At the r2SCAN ΔSCF level, the nearest metal to an H on metal at an O vacancy holding one H (charge +1) in amorphous InGaZnO4 cooled from the melt at 3 K/ps (remark: not checked against measurements; a learned potential made the glass; most sites include a lasting rearrangement of the glass) shows a 1σ scatter in ΔEB(Ga 2p) over 9 sites where the atom is Ga of 0.21 eV.